- gas-phase proton-transfer reaction TaBr$_5$ + HCOOH → Ta(HCOO)Br$_4$ + HBr: PBE0-D3(BJ)//ωB97X-D3(BJ) (remark: the same calculation in ωB97M-V missed its lab check on transition metals' reaction enthalpies) molar reaction enthalpy Δ$_r$H at T = 298 K -10.3 kJ/mol
- gas-phase reaction Cu(P(CH3)3)Cp → CuCp + P(CH3)3: rev-vdW-DF2//PBE0-D3(BJ) (remark: not checked against measurements) enthalpy change for the reaction at 298 K 232.7 kJ/mol
- the gas-phase reaction Al(N(CH3)2)(C2H5)2 → Al(N(CH3)2)(C2H5)(CH2) + CH3: ωB97M(2)//PBE0-D3(BJ) (remark: not checked against measurements) enthalpy change for the reaction at 298 K 347.0 kJ/mol
- gas-phase reaction ZnH(CF3) → Zn + CHF3: CCSD(T)//PBE0-D3(BJ) (remark: not checked against measurements) ΔH(298 K) of reaction -40.1 kJ/mol
- the gas-phase reaction SiH3Cl + HF → SiH3F + HCl: r²SCAN-D4//PBE0-D3(BJ) ΔH(298 K) of reaction -36.8 kJ/mol
- gas-phase reaction Al(N(CH3)2)F2 → AlHF2 + CH3NCH2: rev-vdW-DF2//PBE0-D3(BJ) (remark: not checked against measurements) enthalpy change for the reaction at 298 K 162.8 kJ/mol
- gas-phase reaction BH2(OSiMe3) → BH + SiMe3(OH): CCSD(T)//PBE0-D3(BJ) (remark: not checked against measurements) ΔH(298 K) of reaction 473.6 kJ/mol
- gas-phase reaction HfI4 + B(OH)(OSiH3)2 → Hf(OB(OSiH3)2)I3 + HI, second reactant: a molecular model of boron's hydroxyl; surface modeled: silica: PW6B95-D3(BJ)//ωB97X-D3(BJ) (remark: not checked against measurements; the new group bends back onto the metal, which a surface may not allow) molar reaction enthalpy Δ$_r$H at T = 298 K -11.0 kJ/mol